DFT results

[SOGGA] TiZn5 (space group P2/m): volume = 14.1 Å³ per atom
[HISS+SOC] LaPdSi (space group P-6m2), +1.2% uniaxial deformation along [1-100]: volume = 22.5 Å³ per atom
[DFT-PBEsol] Ti3Ir2PtAl3 (space group P-62m): volume = 15.1 Å³ per atom
[vdW-DF3-opt1] ordered ZnSe0.75Te0.25 (space group I-42m): volume = 23.8 Å³ per atom
[optB88-vdW] BaPdGe3 (space group I4mm), pressurized to 2 GPa: volume = 22.6 Å³ per atom
[DFT-HSE06] ordered W1.5Mo1.5Al (space group P-4m2): volume = 15.3 Å³ per atom
[DFT-HSE06] AgSn4 (space group Ccce): volume = 25.6 Å³ per atom
[r2SCAN+rVV10+SOC] ordered Mg0.4Zn0.6S0.2Te0.8 (space group R3m): volume = 28.3 Å³ per atom